DFT results

[r²SCAN+rVV10] OH-terminated m-HfO2(-111) (terminal OH: 2.3 nm⁻², bridging OH: 2.3 nm⁻²), surface Hf atom (bonded to 6 O, and to C of the adsorbate; 1.6 Å below the adsorbate-free surface's top heavy atom) beside intact adsorbed (2,4-dimethylpentadienyl)(ethylcyclopentadienyl)ruthenium, θ = 0.76 nm⁻²: min. Hf-O bond distance = 2.02 angstrom, largest bonded Hf–O distance = 2.24 angstrom, Hf–C bond length to the adsorbate = 2.84 angstrom